With mBJ, we obtain for Ti3SiO8 (C2/m) (on the lattice of Sn3SiO8) a harmonic mean of the directional hole effective masses of 2.541 m_0.
With PBE+D3, we obtain for GaAl3O6 (R3) (+2.4% biaxial strain in the (0001) plane) a harmonic mean of the directional hole effective masses of 1.006 m_0.
With DFT-PBEsol, we obtain for beta-Si3N4 a harmonic mean of the directional hole effective masses of 1.003 m_0.
Calculations on Na3CuO3 (P42/mnm) (+1.5% biaxial strain in the (110) plane, other dimensions held) with DFT (LDA) (remark: doubtful) yield a harmonic mean of the directional hole effective masses of 6.522 m_0.
With DFT-r2SCAN, we obtain for the lead zirconium oxide PbZrO3 (Amm2) ((001) in-plane biaxial strain of -0.8%) a harmonic mean of the directional hole effective masses of 0.601 m_0, a total energy per atom referenced to zero strain of 1.758 meV/atom and an average of the two in-plane principal stresses (tension taken as positive) of -2.208 GPa.
With DFT-PBEsol, we obtain for defect chalcopyrite ZnGa2Se4 (I-4) ((001) in-plane biaxial strain of -2%) a harmonic mean of the directional hole effective masses of 0.250 m_0, a total energy per atom referenced to zero strain of 4.141 meV/atom and an average of the two in-plane principal stresses (tension taken as positive) of -1.368 GPa.
With DFT-PBE, we obtain for a 2D sheet of ordered Ge0.5Sn0.5SSe (ε_biax = +2.4% in plane) a harmonic mean of the directional hole effective masses of 0.442 m_0, a total energy per atom referenced to zero strain of 11.50 meV/atom and a mean normal membrane stress (tension positive) of 1.818 N/m.
With DFT-PBE, we obtain for Cd2B2O5 (P-1) ((010) in-plane biaxial strain of +0.5%) (remark: doubtful) a harmonic mean of the directional hole effective masses of 4.030 m_0.
With rev-vdW-DF2, we obtain for ordered W0.25Mo0.75S2 (P-6m2) (lattice parameters set to WMo3Se8 values) a harmonic mean of the directional hole effective masses of 0.848 m_0.
Calculations on SnSi7C8 (P3m1) with DFT (LDA) yield a harmonic mean of the directional hole effective masses of 0.600 m_0.
Calculations on Hf3Si3N8 (P31c) (on the lattice of Ge3Si3N8) with DFT-r2SCAN yield a harmonic mean of the directional hole effective masses of 1.867 m_0.
Calculations on BaPbSn2O6 (Amm2) (+1% biaxial strain in the (001) plane, other dimensions held) with PBE+D3(BJ) (remark: doubtful) yield a harmonic mean of the directional hole effective masses of 1.467 m_0.